1. ordered In0.5Ga0.25Al0.25P (Pm): r2SCAN+rVV10 computed widest gap near the Fermi level 1.686 eV, computed gap between filled and empty levels 1.686 eV [lab value: In0.5Ga0.25Al0.25P (alloy, F-43m): band gap = 2.25 eV (disordered alloy, at direct-indirect crossover composition)]